Simulation summary

Boltzmann equation in r2SCAN gives CuAu-ordered Ga0.5Al0.5N (temperature: 300) an average κL at room temperature (BTE, r2SCAN) of 145.26 W/mK, a smallest principal value of the lattice thermal conductivity tensor at room temperature calculated with the r²SCAN functional of 118.6 W/mK, a lattice thermal conductivity anisotropy ratio κ_max/κ_min at room temperature (BTE, r2SCAN) of 1.34, a mean ratio of phonon line width to phonon frequency at room temperature (DFT-BTE, r2SCAN) of 0.30 % and a relative coherence contribution to the lattice thermal conductivity at room temperature (BTE, r2SCAN) of 0.00 %.
DFT (r2SCAN) gives the NaTiS2(10-11) surface (P63/mmc) a surface energy γ of 0.5 J m⁻².
r2SCAN+U predicts that TlFeF4 (P21/m) has a magnetic moment per atom of 0.0 μB per atom.
DFT (r2SCAN) predicts that the (01-12) surface of Ni2Ga2Al (P-3m1) (no spin) has a surface energy γ of 1.8 J m⁻².